Simulation summary

hybrid DFT (HSE06) predicts that VHg (P21/m) has a theoretical bandgap of 0.0 eV.